Task: estimate the rev-vdW-DF2 result for CH3OH* → CH3O* + H* on Ru(10-15) precovered with 5.9 C2H5/nm² (surface cell area 1.35 nm²) (remark: this method missed its lab check on clean surfaces' barriers; the layer has a lower arrangement that the search missed; the search may have missed a lower arrangement of the layer).
Answer: barrier height from the adsorbed reactant to the transition state 0.65 eV and TS energy shift, covered minus clean surface, gas-referenced 0.74 eV

Q: What does PBEsol on r²SCAN geometries give for a recoiling N atom in BN in F-43m (bonded to 4 B, 184-atom cell at 0 K, kicked about 3° off [-1-1-1], 3° from pointing at a bonded neighbour, on a line that passes 0.1 Å from the B atom 1.6 Å ahead, one trajectory after a recoil of 97.2 eV) (remark: not checked against measurements; run without spin, though a magnetic state lies lower)?
A: The stored energy of the relaxed damage is 19.33 eV.

Task: estimate the G0W0@ωB97X-D3(BJ)//ωB97X-D3(BJ) result for gaseous Si2HCl5 (name: pentachlorodisilane).
Answer: EB of occupied level 7 (numbered from the HOMO, degenerate levels grouped) 14.6 eV, EB of occupied level 8 (numbered from the HOMO, degenerate levels grouped) 15.0 eV, EB of occupied level 9 (numbered from the HOMO, degenerate levels grouped) 17.5 eV and EB of occupied level 10 (numbered from the HOMO, degenerate levels grouped) 18.9 eV

Q: What does DFT-PBEsol give for interstitial B at the Σ3 (112)[1-10] symmetric tilt grain boundary in L12 Al3Sc (0.61 solute atoms per nm²) (remark: not checked against measurements)?
A: The most-stable-site segregation energy, bulk Al3Sc same-site reference, negative when bound is -1.16 eV.

Q: What does one-shot HSE06 on r²SCAN+rVV10 orbitals and geometries give for a vacuum-separated Hf0.5Zr0.5O2 (-111) slab containing 6 cation layers and constructed from the monoclinic structure (space group P21/c) (Hf and Zr in alternate planes, 2×1 cell, bare, doped with 2 Y for Hf and 1 O vacancy per 88 Å² cell, dopants in the middle layers) (remark: not checked against measurements)?
A: The doping reaction energy (reactant: bixbyite Y2O3, by-product: monoclinic HfO2) is 0.714 eV per Y.

Q: What does ωB97M-V/SMD//B3LYP-D4 give for the second intermediate in the aqueous cleavage of the Ge-O bond of Ge(OH)3-OSiH3 (a cluster model of SiGe's oxide) by acid hydrolysis with H3O⁺ (4 further explicit waters, etchant at 1 mol/L, associative path; at this point: adduct)?
A: The Ge-O Wiberg bond order (bond to the leaving group) is 0.44, the IAO-derived charge of the germanium center is 1.76 e and the leaving-oxygen IAO charge is -0.84 e.

Task: estimate the DFT-r2SCAN result for a Ga atom (bonded to 4 O; 3.42 Å from the defect) at an O vacancy (charge +2; the missing O was bonded to 1 In and 2 Ga; nearest metals Ga at 1.8 Å, Ga at 2.3 Å, In at 2.5 Å, In at 3.1 Å and In at 3.4 Å) in amorphous In-Ga oxide (In:Ga = 1:1) (remark: such values missed their lab check; a learned potential made the glass).
Answer: NQCC C_Q for Ga-71 16.3 MHz and asymmetry parameter of the nuclear quadrupole interaction 0.49

Task: estimate the rev-vdW-DF2 result for the reaction cyclo[C(CH2CH3)(SiI2)CHCHCHCH]* → cyclo[C(CH2CH3)(SiI)CHCHCHCH]* + I* on Ni/Si-terminated NiSi(010) (axes b < a < c) (remark: not checked against measurements).
Answer: reaction energy with each species adsorbed separately -0.28 eV

Task: estimate the DFT-HSE06 result for a Si DB backed by three Si atoms near the Si(001)/Al2O3 interface (0.5 Å into the Si from interface 2, the lower (001) face of Si against Al2O3, total charge 0, reaction: among the atoms of Si• + HCl, a step that breaks O-H) (remark: one path at one site in one model; a more direct path may be much lower; an end point may not be fully relaxed; more than one step, with one saddle converged; not checked against measurements).
Answer: ΔETS vs. DB⁰ + HCl(g) 0.84 eV

Task: estimate the DFT-HSE06 result for Mg on C's site next to O on C's site in C in Fd-3m (charge +2, spin 1, about C3v symmetry, nucleus: C with 4 C at 1.49 to 1.55 Å, 1.49 Å from the atom with the most spin, mean of 6 alike).
Answer: isotropic ¹³C hyperfine coupling constant -6.74 MHz, dipolar ¹³C hyperfine coupling constant T (A∥ = a_iso + 2T) 1.47 MHz, ∫(ρ↑ − ρ↓) dV over the atom's Voronoi cell 0.011 electrons, local s-channel spin population (PAW-sphere projection) -0.002 electrons and p-projected spin magnetization within the atom's PAW sphere 0.003 electrons

Q: What does DFT-PBEsol give for a single Ta adatom on one-layer MoTe2 (unreacted with the surface) (remark: the same calculation in r2SCAN+rVV10 missed its lab check; rests on an intact structure that is metastable against reacting with the surface)?
A: The −E_ads, relative to the free atom (positive for stable adsorption) is 2.76 eV.

Q: What does DFT (LDA) give for polar orthorhombic (Pca21) Hf0.5Zr0.5O2 (Hf16Zr16O64 SQS supercell, one configuration, matched to the polar phase's (101) plane at +3% biaxial strain, own lowest-energy orientation) (remark: not checked against measurements)?
A: The ΔE relative to the polar Pca2_1 film is 0.0 meV per formula unit.

Task: estimate the HSE06 ΔSCF on r²SCAN geometries result for the oxygen vacancy complexed with an yttrium-on-germanium substitution in alpha-quartz germania (charge +1, atom: O with 3 Ge at 1.89 to 1.93 Å, 1.9 Å from the defect) (remark: such values missed their lab check).
Answer: O 1s BE shift vs. pristine crystal 2.41 eV

Task: estimate the harmonic transition-state theory on optB88-vdW//rev-vdW-DF2 result for Al(CH3)3* dissociation to Al(CH3)2* and CH3* on the Al-terminated Al3Ta(110) surface at a precoverage of 15.1 F nm⁻² (surface cell area 1.4 nm²) (remark: the same calculation in rev-vdW-DF2 missed its lab check on clean surfaces' barriers; the surface itself rearranges; the layer rearranges into a lower form than its reference; the layer has a lower arrangement that the search missed; counts from the reactant's rearranged layer; the top may be too high, as its layer is in a higher form than the reactant's; the search may have missed a lower arrangement of the layer; may include a further rebuilding of the surface; the path may rise further; only an estimate, as no saddle converged; may be too fast, as any rise to the separated fragments isn't counted).
Answer: 200 °C forward rate constant, log10(k/s⁻¹) 4.0, 300 °C forward rate constant, log10(k/s⁻¹) 5.6 and 400 °C forward rate constant, log10(k/s⁻¹) 6.6

Q: What does LAK on r²SCAN geometries give for a Ga atom (bonded to 4 O; 2.66 Å from the defect) (the lower in coupling of 2 such) at an O vacancy with two H 2.7 and 4.2 Å away (charge +2; as one H on metal and a hydroxyl; the missing O was bonded to 3 Ga; the metals nearest to the vacant site are Ga at 2.0 Å, Ga at 2.1 Å, Ga at 2.4 Å, Ga at 2.8 Å and Ga at 3.4 Å) in amorphous oxide of Ga and Zn in the atomic ratio 5:1 (remark: such values missed their lab check; a learned potential made the glass)?
A: The NQCC C_Q for Ga-71 is 19.3 MHz.

Q: What does DFT-r2SCAN give for an O atom (bonded to 1 Ga and 3 Zn; 3.06 Å from the defect) at interstitial H (charge -1; as a hydroxyl; nearest metals Ga at 2.3 Å, Zn at 2.4 Å, Zn at 2.7 Å, In at 2.8 Å and Ga at 2.8 Å) in amorphous mixed oxide of indium, gallium and zinc in the atomic proportions 1:3:2 (remark: such values missed their lab check; a learned potential made the glass; metals trap two of the electrons, and in HSE06 such forms are almost never as stable as charge +1; includes a lasting rearrangement of the glass)?
A: The ¹⁷O C_Q is 2.21 MHz and the asymmetry parameter of the nuclear quadrupole interaction is 0.77.

Q: What does LAK on r²SCAN geometries give for Cl-doped ZnSe (F-43m, 6.25% of Se sites substituted, 1.4×10²¹ cm⁻³) (neutral dopants in a periodic supercell, undoped r2SCAN lattice parameters, without SOC) (remark: not checked against measurements)?
A: The band velocity renormalization v/v_undoped at the Fermi surface (corrected for Brillouin-zone folding) is 0.97, the Fermi-surface spectral weight of the unfolded band is 81 %, the Cl band character at EF is 5.0 % and the site-projected band weight at the Fermi surface (replaced atom, before doping) is 2.7 %.

Task: estimate the r²SCAN+rVV10 result for initially bare tetragonal SrTiO3(001), TiO2-ended, after replacing 5.0 O per nm² by S (1.21 nm² surface cell) (remark: a rebuilt layer, which a real surface needn't reach).
Answer: vacuum-level shift ΔE_vac from the unmodified surface, with the slab-interior potential as reference 0.85 eV

Q: What does PBEsol ΔSCF on r²SCAN geometries give for interstitial hydrogen complexed with a zirconium-on-lanthanum substitution in A-lanthana (charge +2, on the O site with 4 La at 2.37 to 2.45 Å, atom: O with 1 H at 0.99 Å, 5 La at 2.54 to 2.96 Å and 2 O at 2.64 to 2.88 Å, 1.0 Å from the defect) (remark: such values missed their lab check)?
A: The O 1s core-level shift relative to the same site in the perfect crystal is 2.20 eV and the O 1s core-level binding energy shift relative to the average over O sites in the perfect crystal is 1.95 eV.

Task: estimate the HSE06 on r²SCAN geometries result for a Ga atom (bonded to 4 O at 1.79 to 1.89 Å) in amorphous oxide of In and Ga in the atomic ratio 1:5 (quenched structure 4, no defects) (remark: such values missed their lab check; a learned potential made the glass).
Answer: NQCC C_Q for Ga-71 19.5 MHz

Task: estimate the r²SCAN+rVV10 + harmonic transition-state theory on rescaled r²SCAN geometries and vibrations result for interstitial iodine (I_i) diffusion in platinum dialuminide in Fm-3m (I replacing Pt at rest, the Pt atom kicked out, gas reference HI and H2 at 1 bar each, dilute, no compounds formed) (remark: not checked against measurements; the lowest interstitial has a host atom off its site, which may take a high barrier to reach; in the undisturbed crystal it would dissolve less, bind to vacancies much more strongly and perhaps move faster).
Answer: log₁₀[Φ/(atoms m⁻¹ s⁻¹)] at 100 °C -46.1, log₁₀[Φ/(atoms m⁻¹ s⁻¹)] at 400 °C -17.6 and log₁₀[Φ/(atoms m⁻¹ s⁻¹)] at 800 °C -4.3

Task: estimate the ωB97M-V/SMD//B3LYP-D4 result for H2PO4⁻-mediated Si–N bond scission in the SiCN model cluster Si(CH3)(OH)2-NHSiH3 in water (explicit solvation by 3 further H2O, 1 mol dm⁻³ etchant, by an associative mechanism) (remark: this method missed its lab check; the change with temperature is unreliable; ωB97M-V's Si-N barriers are far below those from measured etch rates).
Answer: Gibbs free energy barrier at 80 °C (largest rise from the reactants or any preceding minimum) 76.5 kJ/mol, decadic logarithm of the Eyring–Polanyi rate per bond in s⁻¹ at 80 °C with etchant at 1 mol dm⁻³ 1.5, Gibbs free energy barrier at 160 °C (largest rise from the reactants or any preceding minimum) 94.5 kJ/mol and decadic logarithm of the Eyring–Polanyi rate per bond in s⁻¹ at 160 °C with etchant at 1 mol dm⁻³ 1.6

Task: estimate the rev-vdW-DF2 result for Rh(CH2CHCH2)3* → Rh(CH2CHCH2)2* + CH2CHCH2* on CO-precovered Rh(211) (7.3 CO/nm²) (surface cell area 1.78 nm²) (remark: this method missed its lab check on clean surfaces' barriers; any barrier to entering the layer is left out).
Answer: ETS relative to the gas-phase reactant -2.51 eV

Q: What does DFT-r2SCAN give for an ordered alloy formed by replacing 1 out of every 8 Ti atoms with W in titanium mononitride in Fm-3m (neutral Ti7WN8 cell of symmetry Fm-3m, in tension along [100], other stresses relaxed)?
A: The true stress at 1% tensile strain is 5.70 GPa, the true stress at 2.5% tensile strain is 13.0 GPa, the true stress at 5% tensile strain is 22.3 GPa, the true stress at 7.5% tensile strain is 28.7 GPa, the true stress at 10% tensile strain is 32.3 GPa and the true stress at 12.5% tensile strain is 33.8 GPa.